Computed values

| Formula | Space group | Theory | Cell volume per atom [Å³/atom] |
|---|---|---|---|
| Cu4As6N12O | I-43m, no. 217 | r²SCAN | 13 |
| VNiO4 | C2/m, no. 12 | MACE-MPA-0 (machine-learned potential) | 12 |
| FePtNi2Si5 | Imm2 | SevenNet-l3i5 (machine-learned potential) | 14 |
| Sc2MgGeO5 | P3m1 | rev-vdW-DF2 | 12 |